DFT results

gaseous GaMe3(PH3) (name: trimethyl(phosphine)gallium) was studied in binary-encounter-Bethe (BEB) theory on Hartree-Fock orbitals with an ωB97M-V threshold (remark: not checked against measurements), where its total electron-impact ionization cross section at 70 eV equals 17.3 Å², its total electron-impact ionization cross section at 100 eV equals 16.6 Å², its total electron-impact ionization cross section at 200 eV equals 13.0 Å², its total electron-impact ionization cross section at 500 eV equals 7.64 Å² and its total electron-impact ionization cross section at 1000 eV equals 4.68 Å².
gaseous SnMe3(OH) (name: hydroxotrimethyltin) was studied in binary-encounter-Bethe (BEB) theory on Hartree-Fock orbitals with an ωB97M-V threshold (remark: not checked against measurements), where its total electron-impact ionization cross section at 70 eV equals 14.2 Å², its total electron-impact ionization cross section at 100 eV equals 13.8 Å², its total electron-impact ionization cross section at 200 eV equals 10.9 Å², its total electron-impact ionization cross section at 500 eV equals 6.36 Å² and its total electron-impact ionization cross section at 1000 eV equals 3.84 Å².
gaseous PH2(SiMe3) (name: (trimethylsilyl)phosphine) was studied in binary-encounter-Bethe (BEB) theory on Hartree-Fock orbitals with an ωB97M-V threshold (remark: not checked against measurements), where its total electron-impact ionization cross section at 70 eV equals 16.3 Å², its total electron-impact ionization cross section at 100 eV equals 15.5 Å², its total electron-impact ionization cross section at 200 eV equals 11.8 Å², its total electron-impact ionization cross section at 500 eV equals 6.73 Å² and its total electron-impact ionization cross section at 1000 eV equals 4.03 Å².
gaseous Al(allyl)Me2 (name: (allyl)dimethylaluminium) was studied in binary-encounter-Bethe (BEB) theory on Hartree-Fock orbitals with an ωB97M-V threshold (remark: not checked against measurements), where its total electron-impact ionization cross section at 70 eV equals 16.4 Å², its total electron-impact ionization cross section at 100 eV equals 15.8 Å², its total electron-impact ionization cross section at 200 eV equals 12.2 Å², its total electron-impact ionization cross section at 500 eV equals 7.02 Å² and its total electron-impact ionization cross section at 1000 eV equals 4.22 Å².
Within binary-encounter-Bethe (BEB) theory on Hartree-Fock orbitals with an ωB97M-V threshold, gaseous MoO2(NMe2) (name: (dimethylamido)dioxomolybdenum) (remark: not checked against measurements; Hartree-Fock's electronic state may differ from DFT's) is found to have a total electron-impact ionization cross section at 70 eV of 13.4 Å², a total electron-impact ionization cross section at 100 eV of 13.5 Å², a total electron-impact ionization cross section at 200 eV of 11.3 Å², a total electron-impact ionization cross section at 500 eV of 6.90 Å² and a total electron-impact ionization cross section at 1000 eV of 4.25 Å².
gaseous SiOI (name: iodooxosilicon) was studied in binary-encounter-Bethe (BEB) theory on Hartree-Fock orbitals with an ωB97M-V threshold (remark: not checked against measurements), where its total electron-impact ionization cross section at 70 eV equals 8.92 Å², its total electron-impact ionization cross section at 100 eV equals 8.46 Å², its total electron-impact ionization cross section at 200 eV equals 6.49 Å², its total electron-impact ionization cross section at 500 eV equals 3.71 Å² and its total electron-impact ionization cross section at 1000 eV equals 2.22 Å².
Within binary-encounter-Bethe (BEB) theory on Hartree-Fock orbitals with an ωB97M-V threshold, gaseous GeH3(SiMe3) (name: (trimethylsilyl)germane) (remark: not checked against measurements) is found to have a total electron-impact ionization cross section at 70 eV of 16.5 Å², a total electron-impact ionization cross section at 100 eV of 15.7 Å², a total electron-impact ionization cross section at 200 eV of 12.0 Å², a total electron-impact ionization cross section at 500 eV of 6.78 Å² and a total electron-impact ionization cross section at 1000 eV of 4.05 Å².
gaseous Mg(OH)(OEt) (name: ethoxo(hydroxo)magnesium) was studied in binary-encounter-Bethe (BEB) theory on Hartree-Fock orbitals with an ωB97M-V threshold (remark: not checked against measurements), where its total electron-impact ionization cross section at 70 eV equals 11.6 Å², its total electron-impact ionization cross section at 100 eV equals 11.5 Å², its total electron-impact ionization cross section at 200 eV equals 9.29 Å², its total electron-impact ionization cross section at 500 eV equals 5.54 Å² and its total electron-impact ionization cross section at 1000 eV equals 3.38 Å².
Within binary-encounter-Bethe (BEB) theory on Hartree-Fock orbitals with an ωB97M-V threshold, gaseous ZnBr (name: zinc monobromide) (remark: not checked against measurements) is found to have a total electron-impact ionization cross section at 70 eV of 7.32 Å², a total electron-impact ionization cross section at 100 eV of 6.90 Å², a total electron-impact ionization cross section at 200 eV of 5.42 Å², a total electron-impact ionization cross section at 500 eV of 3.32 Å² and a total electron-impact ionization cross section at 1000 eV of 2.09 Å².
Within binary-encounter-Bethe (BEB) theory on Hartree-Fock orbitals with an ωB97M-V threshold, gaseous GeH2I2 (name: diiodogermane) (remark: not checked against measurements) is found to have a total electron-impact ionization cross section at 70 eV of 14.2 Å², a total electron-impact ionization cross section at 100 eV of 12.9 Å², a total electron-impact ionization cross section at 200 eV of 9.29 Å², a total electron-impact ionization cross section at 500 eV of 5.06 Å² and a total electron-impact ionization cross section at 1000 eV of 2.97 Å².
Within binary-encounter-Bethe (BEB) theory on Hartree-Fock orbitals with an ωB97M-V threshold, gaseous Ni(PF3)2 (name: bis(trifluorophosphine)nickel) (remark: not checked against measurements; its ionization threshold is unsure; Hartree-Fock's electronic state may differ from DFT's) is found to have a total electron-impact ionization cross section at 70 eV of 12.1 Å², a total electron-impact ionization cross section at 100 eV of 13.2 Å², a total electron-impact ionization cross section at 200 eV of 12.6 Å², a total electron-impact ionization cross section at 500 eV of 8.67 Å² and a total electron-impact ionization cross section at 1000 eV of 5.64 Å².
gaseous GaMe2(SH) (name: dimethyl(sulfanyl)gallium) was studied in binary-encounter-Bethe (BEB) theory on Hartree-Fock orbitals with an ωB97M-V threshold (remark: not checked against measurements), where its total electron-impact ionization cross section at 70 eV equals 12.8 Å², its total electron-impact ionization cross section at 100 eV equals 12.3 Å², its total electron-impact ionization cross section at 200 eV equals 9.68 Å², its total electron-impact ionization cross section at 500 eV equals 5.76 Å² and its total electron-impact ionization cross section at 1000 eV equals 3.55 Å².
gaseous SiMe3Et (name: ethyltrimethylsilane) was studied in binary-encounter-Bethe (BEB) theory on Hartree-Fock orbitals with an ωB97M-V threshold (remark: not checked against measurements), where its total electron-impact ionization cross section at 70 eV equals 17.6 Å², its total electron-impact ionization cross section at 100 eV equals 16.9 Å², its total electron-impact ionization cross section at 200 eV equals 13.2 Å², its total electron-impact ionization cross section at 500 eV equals 7.63 Å² and its total electron-impact ionization cross section at 1000 eV equals 4.59 Å².
Within binary-encounter-Bethe (BEB) theory on Hartree-Fock orbitals with an ωB97M-V threshold, gaseous SiH3(dmp) (name: (3-dimethylaminopropyl)silane) (remark: not checked against measurements) is found to have a total electron-impact ionization cross section at 70 eV of 19.7 Å², a total electron-impact ionization cross section at 100 eV of 19.0 Å², a total electron-impact ionization cross section at 200 eV of 14.9 Å², a total electron-impact ionization cross section at 500 eV of 8.67 Å² and a total electron-impact ionization cross section at 1000 eV of 5.23 Å².
Within binary-encounter-Bethe (BEB) theory on Hartree-Fock orbitals with an ωB97M-V threshold, gaseous GaH2(NH2) (name: amidodihydridogallium) (remark: not checked against measurements) is found to have a total electron-impact ionization cross section at 70 eV of 6.39 Å², a total electron-impact ionization cross section at 100 eV of 6.25 Å², a total electron-impact ionization cross section at 200 eV of 5.11 Å², a total electron-impact ionization cross section at 500 eV of 3.19 Å² and a total electron-impact ionization cross section at 1000 eV of 2.02 Å².
Within binary-encounter-Bethe (BEB) theory on Hartree-Fock orbitals with an ωB97M-V threshold, gaseous BMe2(SMe) (name: (methanethiolato)dimethylborane) (remark: not checked against measurements) is found to have a total electron-impact ionization cross section at 70 eV of 14.2 Å², a total electron-impact ionization cross section at 100 eV of 13.6 Å², a total electron-impact ionization cross section at 200 eV of 10.6 Å², a total electron-impact ionization cross section at 500 eV of 6.07 Å² and a total electron-impact ionization cross section at 1000 eV of 3.65 Å².
gaseous VO(OH) (name: hydroxooxovanadium) was studied in binary-encounter-Bethe (BEB) theory on Hartree-Fock orbitals with an ωB97M-V threshold (remark: not checked against measurements; Hartree-Fock's electronic state may differ from DFT's), where its total electron-impact ionization cross section at 70 eV equals 6.92 Å², its total electron-impact ionization cross section at 100 eV equals 7.06 Å², its total electron-impact ionization cross section at 200 eV equals 6.10 Å², its total electron-impact ionization cross section at 500 eV equals 3.86 Å² and its total electron-impact ionization cross section at 1000 eV equals 2.41 Å².
gaseous CCl2BrI (name: bromodichloroiodomethane) was studied in binary-encounter-Bethe (BEB) theory on Hartree-Fock orbitals with an ωB97M-V threshold (remark: not checked against measurements), where its total electron-impact ionization cross section at 70 eV equals 16.3 Å², its total electron-impact ionization cross section at 100 eV equals 15.4 Å², its total electron-impact ionization cross section at 200 eV equals 11.7 Å², its total electron-impact ionization cross section at 500 eV equals 6.62 Å² and its total electron-impact ionization cross section at 1000 eV equals 3.95 Å².
gaseous Te(vinyl) (name: vinyltellurium) was studied in binary-encounter-Bethe (BEB) theory on Hartree-Fock orbitals with an ωB97M-V threshold (remark: not checked against measurements), where its total electron-impact ionization cross section at 70 eV equals 10.0 Å², its total electron-impact ionization cross section at 100 eV equals 9.31 Å², its total electron-impact ionization cross section at 200 eV equals 6.93 Å², its total electron-impact ionization cross section at 500 eV equals 3.88 Å² and its total electron-impact ionization cross section at 1000 eV equals 2.31 Å².
gaseous MoO2(OiPr) (name: isopropoxodioxomolybdenum) was studied in binary-encounter-Bethe (BEB) theory on Hartree-Fock orbitals with an ωB97M-V threshold (remark: not checked against measurements; Hartree-Fock's electronic state may differ from DFT's), where its total electron-impact ionization cross section at 70 eV equals 14.8 Å², its total electron-impact ionization cross section at 100 eV equals 15.0 Å², its total electron-impact ionization cross section at 200 eV equals 12.6 Å², its total electron-impact ionization cross section at 500 eV equals 7.76 Å² and its total electron-impact ionization cross section at 1000 eV equals 4.79 Å².
gaseous AsH2(SiH3) (name: (silyl)arsine) was studied in binary-encounter-Bethe (BEB) theory on Hartree-Fock orbitals with an ωB97M-V threshold (remark: not checked against measurements), where its total electron-impact ionization cross section at 70 eV equals 9.15 Å², its total electron-impact ionization cross section at 100 eV equals 8.42 Å², its total electron-impact ionization cross section at 200 eV equals 6.14 Å², its total electron-impact ionization cross section at 500 eV equals 3.37 Å² and its total electron-impact ionization cross section at 1000 eV equals 1.99 Å².
gaseous ReOCl3 (name: trichlorooxorhenium) was studied in binary-encounter-Bethe (BEB) theory on Hartree-Fock orbitals with an ωB97M-V threshold (remark: not checked against measurements; Hartree-Fock's electronic state may differ from DFT's), where its total electron-impact ionization cross section at 70 eV equals 13.8 Å², its total electron-impact ionization cross section at 100 eV equals 13.6 Å², its total electron-impact ionization cross section at 200 eV equals 11.0 Å², its total electron-impact ionization cross section at 500 eV equals 6.53 Å² and its total electron-impact ionization cross section at 1000 eV equals 3.98 Å².
gaseous RuI4 (name: ruthenium tetraiodide) was studied in binary-encounter-Bethe (BEB) theory on Hartree-Fock orbitals with an ωB97M-V threshold (remark: not checked against measurements; its ionization threshold is unsure; Hartree-Fock's electronic state may differ from DFT's), where its total electron-impact ionization cross section at 70 eV equals 24.5 Å², its total electron-impact ionization cross section at 100 eV equals 22.7 Å², its total electron-impact ionization cross section at 200 eV equals 16.8 Å², its total electron-impact ionization cross section at 500 eV equals 9.41 Å² and its total electron-impact ionization cross section at 1000 eV equals 5.59 Å².
gaseous Ta(iPr)Cl4 (name: tetrachloro(isopropyl)tantalum) was studied in binary-encounter-Bethe (BEB) theory on Hartree-Fock orbitals with an ωB97M-V threshold (remark: not checked against measurements; Hartree-Fock's electronic state may differ from DFT's), where its total electron-impact ionization cross section at 70 eV equals 23.3 Å², its total electron-impact ionization cross section at 100 eV equals 22.7 Å², its total electron-impact ionization cross section at 200 eV equals 17.8 Å², its total electron-impact ionization cross section at 500 eV equals 10.4 Å² and its total electron-impact ionization cross section at 1000 eV equals 6.27 Å².